## amorphous In-Ga-Zn-O (In:Ga:Zn = 4:2:3), O atom (bonded to 3 In and 1 Zn; 3.75 Å from the defect) at interstitial H (charge -1; as H on metal; nearest metals In at 1.7 Å, In at 2.1 Å, Zn at 2.9 Å, Ga at 3.0 Å and In at 3.1 Å)
LAK on r2SCAN geometries results
remark: such values missed their lab check; a learned potential made the glass; usually not the lowest form at this charge
nuclear quadrupole coupling constant C_Q of ¹⁷O: -3.15 MHz